First-principles data

Calculations on Cu in No. 225 ((111)[1-10] shear loading, all other σ<sub>ij</sub> = 0) with r²SCAN yield an E<sub>strain</sub> at shear strain γ = 17.5% of 26.6 meV per atom.